MnZnAl2Sb2Te2 [R3m] (wavelength: 248) was studied in HSE06 with independent particles, at long wavelengths, where its long-wavelength refractive index (HSE06-IPA) equals 2.83 and its HSE06 independent-particle birefringence in the long-wavelength limit equals 0.031.